Simulation summary

[DFT-r2SCAN] Cl-covered monoclinic HfO2(-111) with 2.3 terminal (on-top) and 6.9 bridging Cl per nm², recoil ejection of HfCl from the surface, collective outward-normal kick to HfCl including bridging ligands, 4 Hf-O, 2 Hf-Cl and 2 Cl-Hf surface bonds, Hf 2.16 Å below the highest atom, 1.31 nm² cell, 0 K: avg. Bader charge (bonded Cl neighbors, pre-kick) = -0.65 e, avg. Bader charge (bonded Hf neighbors, pre-kick) = 2.58 e, avg. Bader charge (bonded O neighbors, pre-kick) = -1.27 e